First-principles data

NaSr3GaSbAsTe2 [P2_1/c, No. 14] by r²SCAN+rVV10 => E_f -1.32 eV atom⁻¹
Y23AgAl8O48 [P1, No. 1] by HSE => calculated band gap E_g 2.11 eV
SrHgSn2P2 [P-3m1, No. 164], face: (0 0 1) by r²SCAN+rVV10 => area-weighted mean surface energy from the Wulff construction 0.40 J m-2, relative area of the most exposed facet family in the Wulff construction 32 %, particle flatness (Wulff model) 1.46, elongation of the equilibrium crystal shape 1, formation energy of a 5-nanometer particle -0.384 eV atom⁻¹, proportion of the equilibrium crystal habit covered by {0001} faces 32 %
Cs12Ag5BiCuTa5Te20Se4 [F222], (011) surface by r²SCAN+rVV10 => specific surface energy 0.24 J m-2
Be2Si2BAs5 [I-42d, No. 122] by r²SCAN+rVV10 => volume per atom 17.7 Å^3/atom
Rb2KInSb2 [Ibam, No. 72] by r²SCAN => shear modulus μ 7 GPa, elastic modulus (E) 19 GPa
TiO2 (titanium(IV) oxide) [P6_222, No. 180] by r²SCAN => self-trapping energy of the electron polaron 0.23 eV, depth of the electron polaron state below the conduction band minimum 0.86 eV, Ti-site electron polaron level below the conduction band edge 0.86 eV
COS (carbonyl sulphide) [R3m, No. 160], (31-42)-oriented surface by r²SCAN+rVV10 => specific surface energy 0.11 J m-2
BiHgO2Cl [P21/m] by HSE06+D3 => Raman scattering efficiency of the strongest peak above 50 cm⁻¹ (HSE06) 358.3 10⁻⁹ per cm and steradian, HSE06-calculated total Raman efficiency S_tot for shifts above 50 cm⁻¹ without LO lines 1750.4 10⁻⁹ per cm and steradian, area of the most intense Raman band as a percentage of the total spectral area (HSE06) 20 %, HSE06 maximum zone-center phonon frequency without the non-analytical term correction 564 cm^-1
SrNiO2 [P2_12_12_1, No. 19], (011)-oriented surface, spin-paired calculation by r²SCAN => specific surface energy 0.82 J m-2
ScZr5Cu2Ga2Si7S2 [Pmmn, No. 59] by LDA => E_f -0.89 eV atom⁻¹
Pd5Pb3 [C2/c, No. 15] by r²SCAN => incompressibility 112 GPa
GePH [R3m, No. 160] by HSE06+D3 => E_f 0.09 eV atom⁻¹
K3AgMg4(AsO4)4·4H2O [P1, No. 1] by HSE => E_f -1.65 eV atom⁻¹
As2O5 (arsenic anhydride) [C2/c, No. 15], (110)-oriented surface by r²SCAN+rVV10 => specific surface energy 0.88 J m-2
Dy31SbO48 [R3, No. 146], (01-12)-oriented surface by r²SCAN => specific surface energy 1.33 J m-2
Zr9Pd8N6 [R32] by r²SCAN => volumetric mass density 8.73 g/cm^3, energy above the convex hull of competing phases 235 meV per atom, cohesive energy 6.08 eV atom⁻¹, DOS at the Fermi level 0.43 per eV per atom
Sr12GdBi10Cu12ScS36 [Pm, No. 6] by r²SCAN (remark: the magnetic order is undecided) => maximum magnetic moment on an individual atom 6.96 μ_B, J_s 0.05 T, FM stabilisation energy against the most favourable competing order 0.0 meV per magnetic atom
In3GaN4 [Pmn2_1, No. 31] by r²SCAN => net magnetization 0.00 Bohr magnetons per atom
AgNb2Se4 [Pnnm, No. 58] by r²SCAN => net magnetization 0.00 Bohr magnetons per atom
HgAl2Se2 [P-3m1, No. 164] by r²SCAN+rVV10 => E_f -0.59 eV atom⁻¹
CuNiO2 [C2/m, No. 12] by r²SCAN+U+rVV10 => E_f -1.01 eV atom⁻¹
TlBa2NbO6 [Fm-3m, No. 225] by HSE => calculated minimum direct band gap 4.08 eV, volumetric mass density 7.49 g/cm^3, energy above the convex hull of competing phases -23 meV per atom
Mg3CdSe4 [P-43m, No. 215] by r²SCAN+rVV10 => volume per atom 26.6 Å^3/atom
Ba4Zr27InPb4 [P4/mmm, No. 123] by r²SCAN => E_f -0.14 eV atom⁻¹
Tl2Th2O5 [C2/m, No. 12] by r²SCAN => E_f -2.77 eV atom⁻¹
KCu5S3 [C2/c, No. 15] by r²SCAN => E_f -0.44 eV atom⁻¹
Y11AgNb3ReO28 [P1, No. 1], (01-1)-oriented surface by r²SCAN (remark: may be polar) => specific surface energy 0.90 J m-2
Cd11Zn4AlPTe15 [Cm, No. 8], (110)-oriented surface by r²SCAN => specific surface energy 0.28 J m-2
Ca8Au3Si12 [Cmmm, No. 65] by r²SCAN => shear modulus μ 49 GPa, elastic modulus (E) 118 GPa
Ba5Sr3Ca8Si8 [Pm, No. 6] by HSE => calculated band gap E_g 0.69 eV
Cs2NaInBi2 [Ibam, No. 72], (010)-oriented surface by r²SCAN+rVV10 => specific surface energy 0.16 J m-2